Q: What does DFT-r2SCAN give for W self-diffusion along the coincidence interface of W(110) with Al-terminated α-Al2O3(0001) (matched at 11:4 surface cells, rotated by 7.1°, Al2O3 strained by 3% and -3.4%) (remark: this method missed its lab check; an idealized interface; the cell's two interfaces act on each other across the thin layer)?
A: The vacancy migration barrier along [-111] (W vacancy) is 2.76 eV and the vacancy migration barrier along [1-12] (W vacancy) is 2.76 eV.